## NaCuSbTe3 in P21/m
r²SCAN+rVV10 results
worst-axis resistivity scaling figure of merit ρ_0 × λ: 137 ×10⁻¹⁶ Ω m²

## YRh₅In₄ in P4/mmm
DFT-r2SCAN results
lightness (L*): 75
redness (a*): 1
color parameter b*: 3
metric chroma C*_ab: 3

## Fe15Co in Pm-3m
DFT-r2SCAN results
D_calc: 8.00 g/cm3

## AgInF₆ in R3̄
DFT-r2SCAN results
C11: 50.9 GPa
C12: 6.3 GPa
C13: 31.2 GPa
C33: 75.3 GPa
C44: 41.0 GPa
C14: -18.3 GPa

## Zr₃TaPd₁₂ in P4/mmm
DFT-r2SCAN results
magnetization M: 0.04 Bohr magnetons per atom

## C₆H₁₄CuN₂O₆ in P2₁
DFT-HSE06 results
theoretical smallest direct gap: 3.95 eV

## SrPd5Ge3 in Cmcm
DFT-r2SCAN results
Bader volume averaged over Sr sites: 20.0 Å3
Bader volume averaged over Pd sites: 18.9 Å3
Bader volume averaged over Ge sites: 16.9 Å3

## SrSn5Se6 in C2/m
r²SCAN+rVV10 results
hole effective mass m_h* at 18° from [100]: 0.11 m_e
m_h at 18° to the (001) plane normal: 0.13 m_e
hole mass along the b-axis: 0.25 m_e

## Sr₂Ag₁₂Ga₅ in R3̄m
DFT-r2SCAN results
worst-axis resistivity scaling figure of merit ρ_0 × λ: 22.6 ×10⁻¹⁶ Ω m²

## LaTiP₂ in R3̄m
DFT-r2SCAN results
400–700 nm absorption cross section per volume of a sphere in water in the small-particle limit: 13 μm²/μm³
700–1350 nm absorption cross section per volume of a sphere in water in the small-particle limit: 7.7 μm²/μm³

## TlFeBr₄ in Pnna
DFT-HSE06 results
theoretical smallest direct gap: 2.65 eV
theoretical band gap with SOC: 2.61 eV

## Mg₃FeO₄ in P1̄
r²SCAN+U results
E_hull: 14 meV per atom
D_calc: 4.19 g/cm3

## Rb2NaCrO4 in P21
r²SCAN+U results
N_V (300 K): 8.3e+20 cm⁻³
energy separation to the next valence band of the same spin: 0.00 eV
E_VBM − E_VBM(opposite spin): 2.36 eV

## NaCoRuCl₆ in C2
r²SCAN+U results
magnetization M: 0.00 Bohr magnetons per atom

## SrBr₂ in Pnma
r²SCAN + SOC results
valence-band spin splitting: 0.00 meV
valence-band spin-splitting coefficient α: 0.00 eV Å
spin-orbit-induced spin splitting in the conduction band: 0.00 meV
linear spin-splitting coefficient of the conduction band: 0.00 eV Å

## Cs2TlMo3F12 in C2/m
r²SCAN+U results
saturation magnetization: 0.10 T

## Y2RhIr3Si4 in P-4m2
DFT-r2SCAN results
Bader volume averaged over Y sites: 14.4 Å3
Bader volume averaged over Rh sites: 18.5 Å3
Bader volume averaged over Ir sites: 21.9 Å3
Bader volume averaged over Si sites: 12.6 Å3

## RbInHfF₆ in P3̄1c
DFT-r2SCAN results
minimum Hf–F interatomic distance: 2.00 angstrom
minimum In–F interatomic distance: 2.74 angstrom
minimum Rb–F interatomic distance: 2.93 angstrom

## PrAgSn in P6₃mc
DFT-r2SCAN results
⟨q_Bader⟩(Pr): 1.49 e
⟨q_Bader⟩(Ag): -0.69 e
⟨q_Bader⟩(Sn): -0.81 e

## GaTe in R3̄m
r²SCAN+rVV10 results
NN Ga–Ga separation: 2.42 angstrom
minimum Ga–Te interatomic distance: 2.67 angstrom

## PtCuZnGa in F-43m
DFT-r2SCAN results
N(E_F) with SOC: 0.27 per eV per atom

## Sr₂NiIrO₆ in P1
r²SCAN+U results
occupation n_3d per Ni atom: 8.1
VBM-referenced center of mass of the occupied Ni 3d partial DOS: -3.17 eV
occupation n_5d per Ir atom: 6.0
VBM-referenced center of mass of the occupied Ir 5d partial DOS: -5.08 eV
occupation n_2p per O atom: 5.1
VBM-referenced center of mass of the occupied O 2p partial DOS: -2.83 eV

## YCuSi in P6₃/mmc
DFT-r2SCAN results
plasma energy ħω_p: 2.85 eV
Fermi-surface rms average of v_F: 3.62 ×10⁵ m/s
λ × ρ_0: 27.1 ×10⁻¹⁶ Ω m²
minimum plasma frequency: 2.11 eV
plasma frequency along the direction where it is highest: 3.16 eV
product of resistivity and electron mean free path along the most favourable axis: 24.6 ×10⁻¹⁶ Ω m²

## orthorhombic Sb₂Se₃ in Pnma
r²SCAN+rVV10 results
occupation n_5s per Sb atom: 1.8
VBM-referenced center of mass of the occupied Sb 5s partial DOS: -8.71 eV
occupation n_5p per Sb atom: 2.6
occupation n_4p per Se atom: 4.4
VBM-referenced center of mass of the occupied Se 4p partial DOS: -2.58 eV